Formula & Symmetry & System & Functional & Result \\
\hline
2H-silicon carbide & P6_3mc & +2% biaxial strain in the (0001) plane & EDIP (force field) & energy relative to the unstrained cell 12.81 meV/atom; mean in-plane stress, positive in tension 9.649 GPa \\
nickeline (nickel arsenide) & - & -0.75% uniaxial strain along [0001] & CHGNet 0.3.0 (machine-learned potential) & energy relative to the unstrained cell 0.233 meV/atom; uniaxial stress, positive in tension -0.620 GPa \\
zinc-blende aluminum arsenide & - & -2.25% biaxial strain in the (001) plane, other dimensions held & DFT-LDA & energy relative to the unstrained cell 12.44 meV/atom; mean in-plane stress, positive in tension -4.160 GPa \\
cubic barium fluoride & - & +1.2% uniaxial strain along [001] & PET-OMat-S+D3(BJ) (machine-learned potential) & energy relative to the unstrained cell 0.629 meV/atom; uniaxial stress, positive in tension 0.819 GPa \\
rock-salt BaSe & Fm-3m & +1% biaxial strain in the (001) plane, other dimensions held & PET-MAD-S 1.6 (machine-learned potential) & energy relative to the unstrained cell 2.348 meV/atom; mean in-plane stress, positive in tension 0.983 GPa \\
cristobalite-type BPO4 & I-4 & -1.5% biaxial strain in the (100) plane & PET-OMAD-S+D3(BJ) (machine-learned potential) & energy relative to the unstrained cell 2.894 meV/atom; mean in-plane stress, positive in tension -3.048 GPa \\
AlB2-type TaB2 & P6/mmm & -3.6% uniaxial strain along [11-20] & PET-MAD-S 1.6 (machine-learned potential) & energy relative to the unstrained cell 17.10 meV/atom; uniaxial stress, positive in tension -16.78 GPa \\
ZB gallium arsenide & - & -3% biaxial strain in the (001) plane & PBE+D4 & energy relative to the unstrained cell 15.53 meV/atom; mean in-plane stress, positive in tension -3.783 GPa \\
rutile germanium dioxide & P4_2/mnm & +1.5% biaxial strain in the (001) plane & PET-OMat-S+D3(BJ) (machine-learned potential) & energy relative to the unstrained cell 4.344 meV/atom; mean in-plane stress, positive in tension 4.628 GPa \\
ZrSiC2 & P3m1 & -4.5% biaxial strain in the (0001) plane & GGA-PBE & energy relative to the unstrained cell 44.45 meV/atom; mean in-plane stress, positive in tension -12.65 GPa \\
3R-silver indium oxide & - & +2.4% biaxial strain in the (0001) plane & GGA-PBEsol & energy relative to the unstrained cell 9.204 meV/atom; mean in-plane stress, positive in tension 4.247 GPa \\
diamond (carbon) & - & -2% biaxial strain in the (001) plane & GGA-PBE & energy relative to the unstrained cell 17.16 meV/atom; mean in-plane stress, positive in tension -24.74 GPa \\
delafossite copper gallium oxide & R-3m & +3.6% uniaxial strain along [0001], other dimensions held & DFT-LDA & energy relative to the unstrained cell 21.35 meV/atom; uniaxial stress, positive in tension 17.02 GPa \\
rock-salt magnesium oxide & - & -0.8% uniaxial strain along [001] & PET-OMAD-S (machine-learned potential) & energy relative to the unstrained cell 0.479 meV/atom; uniaxial stress, positive in tension -2.084 GPa \\
YB6 (yttrium hexaboride) & Pm-3m & +4.5% biaxial strain in the (001) plane & PET-MAD-S 1.6 (machine-learned potential) & energy relative to the unstrained cell 51.07 meV/atom; mean in-plane stress, positive in tension 17.32 GPa \\
fluorite cadmium fluoride & - & -0.8% biaxial strain in the (001) plane & PET-OMat-S (machine-learned potential) & energy relative to the unstrained cell 0.896 meV/atom; mean in-plane stress, positive in tension -1.329 GPa \\